Calculated properties

DFT-r2SCAN predicts that quadruple perovskite PrCu3Ru4O12 has a magnetic moment at the copper sites with 4f moments omitted of -0.42 Bohr magnetons, a magnetic moment at the ruthenium sites with 4f moments omitted of 0.83 Bohr magnetons and a magnetic moment at the oxygen sites with 4f moments omitted of 0.07 Bohr magnetons.
DFT-r2SCAN predicts that Er2CuB4O10 [P21/c] has a magnetic moment at the copper sites with 4f moments omitted of 0.68 Bohr magnetons.